Simulation summary

formula, space group, system, method, mean transverse strain [%]
1T-titanium(IV) selenide, -, "ε_[1-100] = -2.4%, uniaxial", r²SCAN+D3(BJ), 0.572
Ir1 Lu1, P63/mmc, "ε_[0001] = -1.2%, uniaxial", r²SCAN, 0.644
C5 Mo2 Si3, R3m, "ε_[0001] = -0.5%, uniaxial", r²SCAN, 0.103
Hf2Mn3Fe, R-3m, +2% uniaxial strain along [0001], PBEsol, -0.664
ordered AlAs0.25Sb0.75, P3m1, "ε_[0001] = +1.5%, uniaxial", r²SCAN, -0.274
LiInTe2, P-3m1, +1.5% uniaxial strain along [11-20], HSE06, -0.462
As2 In3 N1, P3m1, "ε_[0001] = -3%, uniaxial", PBEsol, 0.983
ordered ZnSe0.5Te0.5, P-4m2, "ε_[001] = +1.5%, uniaxial", r²SCAN, -0.549
aluminium arsenide, P42/mnm, "ε_[110] = -1.2%, uniaxial", r²SCAN, 0.346
K3HCl2, P-3m1, +0.75% uniaxial strain along [11-20], r²SCAN, -0.220
As1 Ga4 P2 Sb1, P3m1, "ε_[1-100] = -1%, uniaxial", r²SCAN, 0.233
SnSi3, P-3m1, +3% uniaxial strain along [0001], r²SCAN, -0.402